First-principles data

Co occupying an Al site at the coincidence-site-lattice Σ7 (321)[-111] symmetric tilt boundary in CsCl-type NiAl, area per solute atom of 0.92 nm² by PBEsol (remark: not checked against measurements) → solute segregation energy to the energetically preferred site from a substitutional site in bulk NiAl (negative if bound) -0.31 eV
first intermediate in the aqueous cleavage of the Ti-N bond of Ti(NH2)3-NHTi(NH2)3 (a cluster model of a nitrogen-rich nitride of Ti) by HO2⁻ (keeping its O-O bond), 3 further explicit waters, etchant at 1 mol/L, a path on which the metal first binds the new group; at this point: with the bond whole and a new group other than water on the metal by ωB97M-V/SMD//B3LYP-D4 → WBI of the Ti–N bond to the leaving group 0.49, intrinsic atomic orbital (IAO) charge on the Ti center 1.29 e, intrinsic atomic orbital (IAO) charge of the departing nitrogen -0.94 e
4H-SiC, complex of oxygen at an interstitial site and a titanium dopant on a silicon site, 4H polytype, charge +1, spin 1/2, on the quasi-cubic site of Si, about Cs symmetry, nucleus: Si with 1 O at 1.69 Å and 3 C at 1.83 to 1.86 Å, 2.67 Å from the atom with the most spin by PBEsol on HSE06 geometries → N↑ − N↓ in the atom's Voronoi cell 0.011 electrons
HfO2 [Pca21], La on Hf's site next to Ta on Hf's site, charge -3, spin 1/2, about C1 symmetry, nucleus: O with 1 Ta at 2.00 Å, 1 Hf at 2.04 Å and 1 La at 2.45 Å, 2.0 Å from the atom with the most spin by HSE06 (remark: the electron may be partly the host's own) → ¹⁷O HFC principal value A<sub>ii</sub> (lowest in magnitude) 4.84 MHz, ¹⁷O A-tensor eigenvalue of intermediate magnitude 6.17 MHz, principal component of A(¹⁷O) with the largest absolute value -14.7 MHz, core contribution to the ¹⁷O Fermi contact term 4.14 MHz